Simulation summary

Task: estimate the rev-vdW-DF2 result for the band of the bend of SiH bonded to three Si (2 modes per cell) at the reacting site after the step Si-H* + HfI4 → Si-HfI3* + HI on Si(100)-(2×1), with one H on each dimer atom (1.2 nm² cell) (remark: the product may have lower forms).
Answer: mean harmonic wavenumber weighted by IR intensity 586 1/cm

Q: What does PBEsol at r²SCAN's lattice give for the (C_Si + H_i) complex in beta-silicon nitride (charge +1, C1 symmetry, local vibrational mode: the 2nd highest of 5, mainly a stretch of N-C)?
A: The harmonic vibrational frequency is 1292 1/cm.

Q: What does PBEsol give for the band of the Si-O stretch of OH bonded to Si (mixed with the motion of the slab's own bonds; bend of OH bonded to Si; one mode per cell) at the reacting site before the step O-HfCl3* + H2S → O-HfCl2(SH)* + HCl (earlier: HfCl4 binds at O-H and loses Cl as HCl) on α-cristobalite SiO2(101) slab bearing 4.9 single silanols (≡Si-OH) per square nanometer of surface (cell covering 1.6 square nanometres) (remark: such values missed their lab check in r2SCAN+rVV10)?
A: The harmonic frequency is 953 1/cm.

Q: What does HSE06 at r²SCAN's lattice give for the (H_i + H_i) complex in alpha-aluminium oxide (charge 0, Ci symmetry, local vibrational mode: the 3rd highest of 5, a hindered rotation of H2, far from harmonic)?
A: The harmonic vibrational frequency is 1305 1/cm.

Task: estimate the r²SCAN+rVV10 result for a gain peak (mostly the antisymmetric C-H stretch of CH3 bonded to Si) in the infrared difference spectrum (after less before, reacting groups only, field normal to the surface, 20 cm-1 line width) of the step O-H* + SiMe3Cl → O-SiMe3* + HCl on hydroxylated monoclinic HfO2(-111), with 2.3 terminal OH and 2.3 bridging OH per nm² (1.3 nm² cell) (remark: such values missed their lab check in r2SCAN+rVV10; the product may have lower forms).
Answer: harmonic frequency 3087 1/cm

Q: What does HSE06 at r²SCAN's lattice give for the H_i defect in 4H-silicon carbide (4H polytype, charge +1, Cs symmetry, local vibrational mode: the 2nd highest of 3, a bend or wag of H across its bond to C) (remark: may lie within the host's longitudinal optical band)?
A: The harmonic vibrational frequency is 1025 1/cm.

Q: What does rev-vdW-DF2 give for the band of the symmetric C-H stretch of CH3 bonded to N (one mode per cell) at the reacting site after the step N-H* + Hf(NEtMe)4 → N-Hf(NEtMe)3* + HNEtMe on (10-10) surface of AlN with one NH2 group bonded to each outermost aluminum and one hydrogen atom to each outermost nitrogen (cell covering 0.9 square nanometres) (remark: the product may have lower forms)?
A: The harmonic frequency is 2824 1/cm.